{"formula": "InGa2AlAs4", "sg": "Pm", "case": "Si substituting for Al, 1 in 4", "xc": "r²SCAN", "a-axis lattice constant [Å]": 7.115, "length of lattice vector b [Å]": 4.096, "lattice parameter c [Å]": 7.073, "average of the 4 shortest interatomic distances from the doping site [Å]": 2.418, "relative variation of the volume per atom [%]": 0.559}
{"formula": "Ga2TeS", "sg": "Cm", "xc": "r2SCAN+D3(BJ)", "a-axis lattice constant [Å]": 16.60, "length of lattice vector b [Å]": 3.863, "lattice parameter c [Å]": 10.49}
{"formula": "AgBiF5", "sg": "C2/c", "xc": "GGA-PBEsol", "a-axis lattice constant [Å]": 9.221, "length of lattice vector b [Å]": 7.640, "lattice parameter c [Å]": 7.529}
{"formula": "PtCaP", "sg": "Pmc21, No. 26", "xc": "r²SCAN", "a-axis lattice constant [Å]": 4.354, "length of lattice vector b [Å]": 8.324, "lattice parameter c [Å]": 6.531}
{"formula": "SnGe3Se8", "sg": "C2, No. 5", "xc": "HSE", "a-axis lattice constant [Å]": 8.598, "length of lattice vector b [Å]": 9.691, "lattice parameter c [Å]": 8.607, "conventional unit-cell parameter β [deg]": 90.02}
{"formula": "Al3InN4", "sg": "Cmmm, No. 65", "xc": "r²SCAN", "a-axis lattice constant [Å]": 5.985, "length of lattice vector b [Å]": 8.446, "lattice parameter c [Å]": 2.978}
{"formula": "Bi4Ag3MgSr2", "sg": "P-4m2, No. 115", "xc": "r²SCAN", "a-axis lattice constant [Å]": 4.851, "lattice parameter c [Å]": 12.30}
{"formula": "Ni4CoFe5", "sg": "P4/mmm, No. 123", "case": "zinc incorporated on the iron sublattice (ZnFe) (site 2 of 3), 20% Zn", "xc": "GGA-PBEsol", "a-axis lattice constant [Å]": 2.495, "lattice parameter c [Å]": 17.48, "average of the 12 shortest interatomic distances from the doping site [Å]": 2.515, "relative variation of the volume per atom [%]": 1.040}
{"formula": "ZnPtSr", "sg": "P63/mmc, No. 194", "case": "gallium incorporated on the zinc sublattice (GaZn), 1 in 8", "xc": "r²SCAN", "a-axis lattice constant [Å]": 4.351, "lattice parameter c [Å]": 8.680, "average of the 3 shortest interatomic distances from the doping site [Å]": 2.472, "relative variation of the volume per atom [%]": 0.461}
{"formula": "BiCsN", "sg": "C2/m, No. 12", "xc": "r²SCAN", "a-axis lattice constant [Å]": 9.467, "length of lattice vector b [Å]": 5.488, "lattice parameter c [Å]": 9.158, "density [g cm⁻³]": 5.193, "mean NN distance [Å]": 2.524, "conventional unit-cell parameter β [deg]": 106.9}
{"formula": "Mo3VS3Se5", "sg": "P3m1", "xc": "r2SCAN+rVV10", "a-axis lattice constant [Å]": 3.261, "lattice parameter c [Å]": 25.46}
{"formula": "Cd2CaCs2O4", "sg": "C2/m, No. 12", "xc": "HSE", "a-axis lattice constant [Å]": 13.71, "length of lattice vector b [Å]": 3.773, "lattice parameter c [Å]": 9.595}